According to DD-r2SCAN, a complex of substitutional La on the Hf site and substitutional Zr on the Hf site in monoclinic hafnium oxide (N↑ − N↓ equivalent to 3 μB at q = +2 and 2 μB at q = +1) (remark: the host also self-traps holes; such values missed their lab check) has a vertical absorption energy for exciting a valence band electron to the defect at charge +2 of 2.10 eV. According to HISS, a complex of substitutional C on the Si site and substitutional Ge on the Si site in beta-silicon nitride (spin-polarized, total moment 0 μB at charge state -2 and 1 μB at charge state -3, not the lowest-energy structure but a metastable one at charge state -2) (remark: one charge is never the lowest (negative U); such values missed their lab check) has a vertical defect-to-conduction-band transition energy, initial charge -3 of 2.69 eV and a vertical PL energy, valence band hole captured by the defect at q = -3 of 3.94 eV.